DFT results

## Mg3CdSn2O8 [C2/m], Al substituting for Sn, 1 in 4
HSE06 results
remark: doubtful: it includes the strain energy of another functional's geometry
substitution energy: -1.37 eV

## Nb3S4 [P6_3/m], Mo replacing Nb, 1 in every 12 substituted
r²SCAN+SOC results
density of states within about 0.4 eV of the Fermi level: 0.362 states/eV per atom

## Pt5PdCo6 [Immm]
r2SCAN results
calculated band gap: 0.00 eV

## Ti6NO [P-31c], (10-10) surface, 8.9 Å film
r2SCAN results
work function: 3.18 eV

## AgGa2Se4 [I-4], Al replacing Ga (site 1 of 2), 1 in every 10 substituted
PBEsol results
density of states within about 0.4 eV of the Fermi level: 0.633 states/eV per atom

## Cd4SSe2Te [R3m], neutral S-on-Se antisite defect (site 1 of 2), 32-atom supercell
PBEsol results
calculated gap between filled and empty levels: 0.000 eV

## Au3InSbBi (010) [P2_1/m], 4.1 Å slab
HSE06 results
remark: doubtful: it includes the strain energy of another functional's geometry
surface energy: 0.35 J/m²

## YZn2Sn2 (001) [Cmcm], 4.3 Å slab
PBEsol results
work function: 4.31 eV

## Ti5In2Sb (100) [I4/mmm], 8.3 Å slab
r2SCAN results
surface energy: 1.46 J/m²

## Fe2Co2Al7 (010) [C2/m], 11.1 Å slab
PBEsol+DMFT results
largest lasting moment of a d shell in the paramagnet: 0.636 μB
largest instantaneous moment of a d shell: 1.790 μB
mass enhancement of the quasiparticles: 1.726

## Sc5Fe2Cu [Fmmm], Au replacing Cu, 1 in every 4 substituted
r²SCAN+rVV10+SOC results
density of states within about 0.4 eV of the Fermi level: 1.057 states/eV per atom

## Sc3InHf2N6 [Pm], neutral Sc-on-Hf antisite defect (site 1 of 2), relative to the pure elements, supercell of 24 atoms
r²SCAN+D3(BJ) results
remark: doubtful: it includes the strain energy of another functional's geometry
formation energy: -0.74 eV

## La6CO5 (010) [C2/m], 5.5 Å slab
r2SCAN results
surface energy: 1.23 J/m²

## TiW2AlC2 [P6_3/mmc]
GAM results
density of states within about 0.4 eV of the Fermi level: 0.438 states/eV per atom

## WFe4Zn [F-43m], neutral Zn vacancy, relative to the pure elements, supercell of 24 atoms
AM05 results
remark: doubtful: it includes the strain energy of another functional's geometry
formation energy: 3.48 eV

## InGa2P2Sb (010) [Imm2], 8.2 Å slab
r2SCAN results
ionization energy: 4.51 eV

## Ti2Zn5Si [Pbam]
MACE-MPA-0 (machine-learned potential) results
lowest optical phonon at the zone centre (negative if imaginary): 70.35 cm⁻¹

## Ta3RhCo8 [P2/m], Sc replacing Ta (next to 12 Co), 1 in every 6 substituted
HSE06 results
density of states within about 0.4 eV of the Fermi level: 0.294 states/eV per atom

## orthorhombic Ba2SiO4 [Pnma], Cr substituting for Si, 1 in 4
HSE06 results
substitution energy: 3.65 eV

## YAgSe2 [P-3m1], (10-10) surface, 13.9 Å film
optB86b-vdW results
electron affinity: 4.31 eV

## TaWCr2 [P4/mmm], neutral Ta vacancy, relative to the pure elements, supercell of 32 atoms
r²SCAN+rVV10 results
formation energy: 5.34 eV

## Pt3Al [P4/mbm], Y replacing Pt (site 2 of 3), 1 in every 24 substituted
r2SCAN results
lattice constant a: 5.497 Å
lattice constant c: 8.003 Å
mean distance from the doped site to its 13 nearest neighbours: 2.909 Å
change in volume per atom: 2.494 %

## Li3AgCd2Ge2Se6Te2 [P1]
evGW0@PBEsol results
calculated band gap: 1.58 eV

## silver(II) fluoride (010) [Pbcn], 10.6 Å slab
r2SCAN results
surface energy: 0.85 J/m²

## Heusler Co2FeSi, In replacing Co, 1 in every 16 substituted
r2SCAN results
density of states within about 0.4 eV of the Fermi level: 0.516 states/eV per atom
spin polarisation near the Fermi level: -47.24 %
net spin moment of the cell: 46.4 μB
largest spin moment on one atom: 3.093 μB

## MgB4 [Pnma], (001) surface, 3.7 Å film
HSE06 results
remark: doubtful
work function: 3.84 eV

## Pb5STe4 [C2/m], neutral Pb vacancy (site 2 of 3), relative to the pure elements, supercell of 30 atoms
MACE-MPA-0 (machine-learned potential) results
formation energy: 1.37 eV

## tetragonal pentamolybdenum trisilicide [I4/mcm], Ge replacing Si (next to 8 Mo and 2 Si), 1 in every 18 substituted
PET-OMAD-S (machine-learned potential) results
substitution energy: 0.92 eV

## Y2CoNiB2N2 [P-4m2], Mn replacing Co, 1 in every 4 substituted
r²SCAN+rVV10 results
density of states within about 0.4 eV of the Fermi level: 0.259 states/eV per atom

## MgRhNiIn [F-43m]
r2SCAN results
lattice constant a: 6.219 Å

## CoPt3 (11-20) [R-3m], 4.1 Å slab
HSE12s results
magnetic moment: 1.05 μB per atom

## Pb7Se5Te2 [C2/m], In substituting for Pb (site 1 of 4), 1 in 21
HSE06 results
calculated widest gap near the Fermi level: 0.604 eV
calculated gap between filled and empty levels: 0.000 eV